Within r2SCAN+rVV10, the ligand transfer F* + BF2Cl → Cl* + BF3, which hands Cl to a top Si atom (originally bonded to 3 O and 1 F) on α-cristobalite SiO₂(101) with an F coverage of 4.9 nm⁻² (cell area 1.63 nm²) (remark: this method missed its lab check on barriers) is found to have a barrier height measured from the adsorbed state of 1.28 eV, a ΔE_TS (relative to the separated reactants) of 0.97 eV, an energy barrier of the back reaction from the adsorbed products of 1.37 eV and a maximum energy climb along the path through desorption, from any state to a later one of 1.28 eV.